Simulation summary

1. gas-phase ion-pair formation e⁻ + Ti(OMe)4(NHMe2) → Ti(OMe)4⁻ + HNMe2⁺ + e⁻: PBE0-D3(BJ)//ωB97X-D3(BJ) (remark: not checked against measurements) thermochemical threshold energy at 0 K 8.27 eV
2. ZB GaAs, Sn-B pair (SnGa–BGa), net charge +1 e: r2SCAN (remark: such values missed their lab check, which had only other elements; one k-point can split like atoms by about 0.3 eV) initial-state Ga 2p binding-energy shift from the perfect crystal (one atom 3.4 Å from the defect's centre) 0.32 eV, initial-state Ga 2p binding-energy shift from the perfect crystal (mean over 2 atoms 4.4 Å from the defect's centre) 0.25 eV, initial-state Ga 2p binding-energy shift from the perfect crystal (mean over 4 atoms 5.2 Å from the defect's centre) 0.21 eV, initial-state Ga 2p binding-energy shift from the perfect crystal (one atom 5.9 Å from the defect's centre) 0.19 eV
3. product complex of the gas-phase ligand exchange BBr3 + Al(N(CH3)2)3 → BBr2N(CH3)2 + Al(N(CH3)2)2Br, multiplicity = 1: ωB97X-D3(BJ) entropy at 298 K and 1 bar relative to the separated reactants -221.1 J/(mol K), B-N distance (additional bond between the two reactants) 1.60 Å, B-N Mayer bond order (additional bond between the two reactants) 0.88, total Hirshfeld charge on the first reactant's atoms -0.36 e
4. β-Ga2O3 in C2/m, S-Mg pair (SO–MgGa), +3 charge state, on 6-fold gallium and 3-fold oxygen sites, in C1 symmetry: PBEsol at r²SCAN's lattice mean distance from S to 2 O neighbours (for the defect's S) 1.610 Å
5. low-cristobalite SiO2(101) (single-silanol coverage: 4.9 nm⁻²), band of the C-H stretch of CH3 bonded to N (mixed with the antisymmetric C-H stretch of CH3 bonded to N; the higher in wavenumber of 2 such; one mode per cell) at the reacting site after the step La-O-H* + Hf(NMe2)4 → La-O-Hf(NMe2)3* + HNMe2 (earlier: LaCp3 binds at O-H and loses Cp as CpH, then H2O replaces the grafted group's Cp with OH, releasing CpH (twice)), in-plane cell area of 1.6 nm²: rev-vdW-DF2 (remark: other bonds also changed, which the equation doesn't show; the product may have lower forms) mean length of the stretching bonds 1.110 Å
6. a free-standing (100) film of 8 cation layers cut from anatase (I41/amd) TiO2, 2×1 cell, with 2 × (O replaced by 2 Cl) on each face per 72 Å² cell: one-shot HSE06 on r²SCAN+rVV10 orbitals and geometries (remark: not checked against measurements; these methods wrongly put other TiO2 phases below rutile) energy relative to the bulk rutile (P42/mnm) phase and free HCl and H2O at 0 K -21.0 meV per cation, energy of the crystal that it was cut from relative to the bulk rutile (P42/mnm) phase -90.5 meV per cation
7. amorphous In-Ga-Zn oxide (In:Ga:Zn = 2:1:3), O atom (neighbours In at 2.14 Å (which has 5 O), In at 2.24 Å (6 O), In at 2.26 Å (5 O), In at 2.30 Å (6 O)), defect-free, quenched sample 4, 1 eV broadening, energy scale calibrated to ZnO's measured peak: r²SCAN with half a core hole (remark: not checked against measurements; a learned potential made the glass) peak cross-section of the O K-edge absorption (1st of 3 peaks) 1.41 Mb, peak cross-section of the O K-edge absorption (2nd of 3 peaks) 0.89 Mb, peak cross-section of the O K-edge absorption (3rd of 3 peaks) 0.46 Mb
8. a free-standing (100) film of 6 cation layers cut from polar orthorhombic (Pca21) ZrO2, polar axis c, 1×2 cell, bare, doped with 1 La for Zr and 1 F for O per 51 Å² cell, dopants in the second cation layer: r²SCAN on r²SCAN+rVV10 geometries (remark: not checked against measurements) solution energy (taking up hexagonal La2O3 and HF and giving off monoclinic ZrO2 and H2O) -0.723 eV per La, change on doping in the vacuum-level step (face near the dopants minus far face) 0.55 eV
9. o-Hf0.5Zr0.5O2(100) on a-SiO2, Zr atom (bonded to 6 O at 2.08 to 2.45 Å and 1 F at 2.16 Å; bonded to the added F; 1.8 Å into the orthorhombic Hf0.5Zr0.5O2 from the interface) at an O vacancy with added F (charge -1; 0.7 Å into the orthorhombic Hf0.5Zr0.5O2 from the interface) in a stack: PBEsol ΔSCF on HSE06 geometries (remark: atoms' shifts narrowly missed their lab check; one small model of the interface; the alloy is an ordered stand-in) core-level Zr 3d binding-energy shift (relative to the same atom without the defect) -1.49 eV, initial-state part of the Zr 3d shift (relative to the same atom without the defect) -0.65 eV, final-state (screening) part of the Zr 3d shift (relative to the same atom without the defect) -0.84 eV
10. Mo in Im-3m, Ta-O pair (Ta on Mo's site and interstitial O), 108-site supercell, 3.76 Å apart, sharing no host neighbours, O beside 4 Mo: r2SCAN change in the relaxation volume on pairing 0.3 Å³, largest displacement of a host atom 0.34 Å, Bader charge of Ta 0.61 e, shortest Ta-Mo distance 2.75 Å, displacement of Ta off the lattice site 0.01 Å, Bader charge of O -1.26 e
11. zinc-blende SiGe in F-43m, Ag on Si's site, an ordered alloy, charge -1, spin 1, about C3v symmetry, nucleus: Ge with 3 Si at 2.36 to 2.39 Å and 1 Ag at 2.50 Å, 2.5 Å from the atom with the most spin, mean of 3 alike: r²SCAN on HSE06 geometries (remark: the ground state is unsure; the isotropic part lacks core polarization) isotropic ⁷³Ge hyperfine coupling a -29.7 MHz, axial ⁷³Ge hyperfine coupling b (A∥ = a + 2b) -6.72 MHz
12. non-crystalline In-Ga oxide of metal composition In:Ga = 1:2, O atom (bonded to 2 In and 1 Ga at 1.85 to 2.16 Å), defect-free, melt-quenched sample 5: r²SCAN with semicore states (remark: such values missed their lab check; a learned potential made the glass) quadrupole coupling C_Q of ¹⁷O 6.05 MHz
13. zinc-blende InP in F-43m, H-vacancy pair (H_i–V_P), charge +1, spin 1/2, about Cs symmetry, nucleus: In with 4 P at 2.56 to 2.57 Å, 4.26 Å from the atom with the most spin: DD-PBE0 on HSE06 geometries (remark: this charge is never the stable one) net spin on the atom (in its Voronoi cell) 0.015 electrons
14. amorphous In-Ga-Zn oxide (In:Ga:Zn = 1:1:2), O atom (bonded to 3 In; to 2 In and 1 Zn without the defect; 3.77 Å from the defect) at an O vacancy (charge +2; the missing O was bonded to 1 Ga and 2 Zn; nearest metals Zn at 2.4 Å, Zn at 2.5 Å, Ga at 3.0 Å, Zn at 3.1 Å and Ga at 3.3 Å): r2SCAN (remark: such values missed their lab check; a learned potential made the glass) quadrupole coupling C_Q of ¹⁷O 4.44 MHz, field-gradient asymmetry η 0.55
15. pristine TiN(100), surface N atom (bonded to 5 Ti, and to B of the adsorbate; level with the adsorbate-free surface's top heavy atom) beside the adsorbed product of the step BCl3 → BCl2* + Cl*, θ = 0.86 nm⁻²: r²SCAN ΔSCF on r²SCAN+rVV10 geometries (remark: its lab check passed, but had no case like this; the product may have lower forms) core-level N 1s binding energy (from the Fermi level, calibrated to one measured line) 397.52 eV, core-level N 1s binding-energy shift (relative to the substrate's own line) 0.30 eV, initial-state part of the N 1s shift (relative to the substrate's own line) 0.04 eV, final-state (screening) part of the N 1s shift (relative to the substrate's own line) 0.26 eV
16. C1 Nb1 in Fm-3m, interstitial N (N_i) diffusion: r²SCAN+rVV10 + harmonic transition-state theory on rescaled r²SCAN geometries and vibrations (remark: not checked against measurements; the barrier differs much at the rougher settings that chose the path; most of the impurity would be trapped at vacancies, so a measured diffusivity would be lower) log10 of the diffusivity in m²/s (100 °C) -21.0, log10 of the diffusivity in m²/s (400 °C) -15.0, log10 of the diffusivity in m²/s (800 °C) -12.3, activation energy of diffusion (Arrhenius slope at 400 °C) 0.99 eV, log10 of the diffusion prefactor D0 in m²/s (400 °C) -7.7
17. aqueous-phase scission of the silicon–oxygen bond in Si(OH)2F-OSiH3 (a molecular model for SiO2) by H3PO4, 1 extra explicit H2O, 1 M etchant, associative mechanism: PBE0-D3(BJ)/SMD//B3LYP-D4 (remark: this method missed its lab check) Gibbs energy of the reactant complex relative to the separated reactants (25 °C) 6.4 kJ/mol, Gibbs energy of the first transition state relative to the separated reactants (Si-O forms, 25 °C) 30.0 kJ/mol, Gibbs energy of the first intermediate relative to the separated reactants (adduct, 25 °C) 20.7 kJ/mol, Gibbs energy of the second transition state relative to the separated reactants (H transfer, 25 °C) 55.4 kJ/mol, Gibbs energy of the second intermediate relative to the separated reactants (adduct, 25 °C) 51.3 kJ/mol, Gibbs energy of the product complex relative to the separated reactants (25 °C) 21.2 kJ/mol
18. bare Cu(111), reaction Pt(MeCp)Me3 → Pt(MeCp)Me2* + Me* (dissociative adsorption), 0.88 nm² cell: transition-state theory on r²SCAN+rVV10 (remark: this method missed its lab check on barriers; a higher saddle may lie on the way; crowded by its periodic images) log10 of the rate constant of crossing the barrier in s⁻¹ (from the adsorbed state, 100 °C) 11.9
19. gaseous Co(vtms)(CO)2(NO), name: dicarbonyl(nitrosyl)(vinyltrimethylsilane)cobalt: binary-encounter-Bethe (BEB) theory on G0W0 levels//ωB97X-D3(BJ) (remark: not checked against measurements; spin-contaminated) peak total electron-impact ionization cross section 31.0 Å², electron energy at the peak of the ionization cross section 83 eV
20. amorphous indium gallium zinc oxide with an atomic ratio of In:Ga:Zn = 5:1:3, In atom (bonded to 6 O; to 5 O without the defect; 3.16 Å from the defect) at an O vacancy holding one H (charge -1; as H on metal; the missing O was bonded to 2 In and 2 Zn; nearest metals In at 1.6 Å, In at 2.0 Å, Zn at 2.1 Å, Zn at 3.2 Å and Zn at 3.5 Å): HSE06 on r²SCAN geometries (remark: such values missed their lab check, which had only other elements; a learned potential made the glass; metals trap two of the electrons, and in HSE06 such forms are almost never as stable as charge +1; the sign means little, as η is near 1) quadrupole coupling C_Q of ¹¹⁵In -343 MHz
21. P-doped silica glass (PSG, atomic P/Si = 1/8, Si32P4O74 supercell), reaction P-O + CH3OH → P-OCH3 + H-O of one molecule with one P-O bond, for one 1.59 Å P–O bond selected for low product energy, attacked P coordinated by 4 O, leaving O by 2 P, P–O–P angle 132°: PBE0-D3(BJ) on r²SCAN+rVV10 geometries (remark: the glass is a bond-switching model) calculated gap of the cell at Γ (before the molecule comes) 7.79 eV, calculated gap of the cell at Γ (with the molecule beside it, before it reacts) 6.95 eV, calculated gap of the cell at Γ (in the product) 7.51 eV
22. hydroxylated (0001) surface of hexagonal La2O3 with 10.0 OH groups per nm², reaction O-Ta(NMe2)4* + H2O → O-Ta(NMe2)3(OH)* + HNMe2 (co-reactant's ligand exchange; following O-H* + Ta(NMe2)5 → O-Ta(NMe2)4* + HNMe2; the grafted Ta is bonded to one O of the surface), A = 1.20 nm² per surface cell: transition-state theory on rev-vdW-DF2//r²SCAN+rVV10 (remark: r2SCAN+rVV10 missed its lab check on barriers; a higher saddle may lie on the way; the barrier may be largely the molecule's release from another site) log10 of the rate constant of crossing the barrier in s⁻¹ (from the adsorbed state, 300 °C) 5.8, log10 of the rate constant of crossing the barrier in s⁻¹ (from the adsorbed state, 400 °C) 6.9
23. the reaction (CH3)3CNH2* → CH3C(CH2)(CH3)NH2* + H* on Rh(111) precovered with 1.9 (Cp) per nm², 1.57 nm² cell: rev-vdW-DF2 (remark: this method missed its lab check on clean surfaces' barriers) activation barrier from the adsorbed reactant 0.78 eV
24. W in Im-3m, random distribution of Ar on the W sublattice, defect-to-lattice-site ratio 6.0:100, frozen ions, orientationally averaged: PBEsol + Kubo-Greenwood (remark: spin-orbit coupling, which is left out, would probably raise it) residual resistivity 71.1 μΩ cm, residual resistivity per defect concentration 12 μΩ cm per % of sites
25. reaction Zn(C2H5)2* → Zn(C2H5)* + C2H5* on Ir(111) precovered with 1.9 hfac per nm², 1.61 nm² cell, hfac: hexafluoroacetylacetonate: RPBE//rev-vdW-DF2 (remark: further bonds break past the saddle) energy of the transition state relative to the gas-phase reactant 0.93 eV
26. the gas-phase ligand exchange HfH3F + AlH3 → HfH4 + AlH2F: collision-limit rate theory on r²SCAN-D4//ωB97X-D3(BJ) (remark: not checked against measurements; no saddle was found, and the real rate may be far lower; the pair may be trapped as a complex) log10 of an upper bound on the rate constant in cm³ molecule⁻¹ s⁻¹ (100 °C, high-pressure limit) -19.3, log10 of an upper bound on the rate constant in cm³ molecule⁻¹ s⁻¹ (200 °C, high-pressure limit) -17.1, log10 of an upper bound on the rate constant in cm³ molecule⁻¹ s⁻¹ (300 °C, high-pressure limit) -15.8, log10 of an upper bound on the rate constant in cm³ molecule⁻¹ s⁻¹ (400 °C, high-pressure limit) -14.8
27. Al3 Ru2 in I4/mmm, Au diffusion by exchange with a vacancy, on the Ru sublattice, in a pair with one Ru vacancy: PBEsol on r²SCAN geometries (remark: the same calculation in r2SCAN missed its lab check; an upper bound) activation energy of diffusion at a fixed vacancy concentration 3.15 eV
28. Si1 Ti1 in Pnma, Co substituting for Si (CoSi): r2SCAN (remark: not checked against measurements) solution energy (against bulk Co and bulk Si) 1.32 eV
29. product-complex minimum on the gas-phase potential energy surface for the protolysis AlHCl2 + H2 → AlH2Cl + HCl, multiplicity = 1: ωB97X-D3(BJ) H-Cl distance (bond that the reaction forms) 1.29 Å, H-Cl Mayer bond order (bond that the reaction forms) 0.93
30. a free-standing (001) film of 8 cation layers cut from polar orthorhombic (Pca21) ZrO2, polar axis c, with 1 × (F⁻ added on the positive face and O replaced by F on the negative face) per 27 Å² cell: LDA on r²SCAN+rVV10 geometries (remark: not checked against measurements; rough, as the bare film leaves this phase) energy change from the bare film (per pair of charges put on the faces, taking up HF and giving off H2O, negative if favorable) -1.801 eV
31. polar orthorhombic (Pca21) Hf0.75Zr0.25O2 with La on 6.25% of the cation sites and compensating vacancies on 1.56% of the O sites, stress-free, one quasi-random Hf23Zr7La2O63 cell: r²SCAN+rVV10 mean bond length of La 2.390 Å
32. wurtzite AlN in P6_3mc, Zr-Hf pair (ZrAl–HfAl), charge +1, spin 1/2, about C1 symmetry, nucleus: Al with 4 N at 1.87 to 1.91 Å, 3.09 Å from the atom with the most spin: PBEsol on HSE06 geometries (remark: the isotropic part lacks core polarization) isotropic ²⁷Al hyperfine coupling a 2.39 MHz, axial ²⁷Al hyperfine coupling b (A∥ = a + 2b) 3.43 MHz